{"formula": "FrCuHfSe3", "sg": "P21/m", "xc": "r2SCAN+rVV10", "Cu–Se nearest-neighbor distance [Å]": 2.43, "Hf–Se nearest-neighbor distance [Å]": 2.59, "Fr–Se nearest-neighbor distance [Å]": 3.60}
{"formula": "monoclinic SrPd3Au9", "sg": "C2/m", "xc": "DFT-r2SCAN", "Fermi-level density of states g(EF) in the presence of SOC [per eV per atom]": 0.34}
{"formula": "tetragonal SrPdGeN", "sg": "P4/nmm", "xc": "DFT-r2SCAN", "principal EFG component Vzz at the Sr site [×10²¹ V/m²]": 0.92, "Sr-site field-gradient asymmetry parameter": 0.00, "magnitude of the Sr quadrupole coupling constant [MHz]": 6.77, "highest Sr NQR frequency [MHz]": 1.13, "principal EFG component Vzz at the Ge site [×10²¹ V/m²]": -14.8, "Ge-site field-gradient asymmetry parameter": 0.00}
{"formula": "tetragonal Ni5GaAs", "sg": "P4/mmm", "xc": "DFT-r2SCAN", "stiffness coefficient c11 [GPa]": 275, "stiffness coefficient c12 [GPa]": 136, "stiffness coefficient c13 [GPa]": 155, "stiffness coefficient c33 [GPa]": 267, "stiffness coefficient c44 [GPa]": 111, "stiffness coefficient c66 [GPa]": 95.8}